We ran r2SCAN molecular dynamics on one impact of a neutral 25 eV Ar atom on rearranged form of bare β-Si3N4(0001) (incident along the normal, aimed at a point 0.1 Å from the highest atom, which is N, on a line that passes 0.10 Å from N at the top and 1.47 Å from Si 0.6 Å below the top, slab at 0 K, at the moment of the greatest force on the projectile) (remark: one trajectory, not a mean) and found that its force experienced by the projectile is 21.7 eV/Å, its projectile–nearest N distance is 1.64 Å, its depth of the impinging particle referenced to the topmost atom of the host (positive downwards) is -1.19 Å and its projectile kinetic energy Ek is 9.52 eV.